compound	symmetry	theory	result
Ba2ZnSn2	C2/m	r2SCAN	L* value 78; a* value 0.00; yellowness (b*) 0.00; CIELAB chroma C* 0.00
Y₂InSn	Amm2	r2SCAN	calculated bandgap energy 0.00 eV
Sr₄Pt₃Au	Pmm2	r2SCAN	average Bader charge of Sr 1.36 e; average Bader charge of Pt -1.44 e; average Bader charge of Au -1.14 e
cesium nitrate (CsNO₃)	P3₁	HSE06	calculated bandgap energy 5.49 eV
RbNa₂BeF₆	C2/c	HSE06	maximum absolute local magnetic moment on F (atomic-sphere integration) 0.48 μB
K4Pu3ZrSe8	R-3m	r²SCAN+rVV10	Pu 6d contribution to N(EF) in states per eV per Pu atom 0.27; Pu 5f contribution to N(EF) in states per eV per Pu atom 2.05; Zr 4d contribution to N(EF) in states per eV per Zr atom 1.15; Se 4p contribution to N(EF) in states per eV per Se atom 0.045
RbLiPuCl₅	C2/c	r²SCAN+rVV10	total magnetic moment per atom 0.62 μ_B/atom
Cs₂LiInP₂	Ibam	r²SCAN+rVV10	EFG Vzz (P) -5.15 ×10²¹ V/m²; electric field gradient asymmetry η at the phosphorus nucleus 0.05
BaSrMg2	P4/mmm	r2SCAN	Ba 5d contribution to N(EF) in states per eV per Ba atom 1.39; Sr 4d contribution to N(EF) in states per eV per Sr atom 0.92
HfNb2Au	P4mm	r2SCAN	Hf 5d contribution to N(EF) in states per eV per Hf atom 0.78; Nb 4d contribution to N(EF) in states per eV per Nb atom 0.92; Au 5d contribution to N(EF) in states per eV per Au atom 0.16
La₂Ir₄ZnSi₃	P4̄m2	r2SCAN	L* value 77; a* value -2; yellowness (b*) 5; CIELAB chroma C* 6
Ba₂Ag₃AuZn₄	P4̄m2	r2SCAN	bulk elastic modulus 54 GPa